compound  symmetry  system  theory  result
monoclinic Al2S2IBr  Cm, no. 8  under +1.2% shear between [010] and [100]  HSE06+D3  lowest optical phonon at the zone centre (negative if imaginary) 34.32 cm⁻¹
cubic InNbF6  Fm-3m, no. 225  -  SevenNet-0 (machine-learned potential)  volume 26.3 Å³/atom